Computed values

## wurtzite AlN, Ti_{Al} defect, neutral charge state with 1 unpaired electron
HSE06 hybrid DFT results
on-site IFC of Ti (softest axis): 13.8 eV/Å²
intermediate principal value of the onsite force-constant tensor Φ_ii of the titanium atom: 14.2 eV/Å²
Ti self-force constant along the stiffest principal axis: 26.6 eV/Å²